Simulation summary

## bare (110)-oriented tungsten surface, surface W atom (bonded to 10 W, and to Cl and Hf of the adsorbate; level with the adsorbate-free surface's top heavy atom) beside reacted HfCp2Cl2 (split into C10H9ClHf (on W), H (on W) and Cl (on W)), 0.88 nm⁻² coverage
r2SCAN on r2SCAN+rVV10 geometries results
remark: other products may be lower
Bader atomic charge q(W) in the electronic ground state: 0.01 e
Bader charge on core-ionised W, counting the hole's positive charge: -0.58 e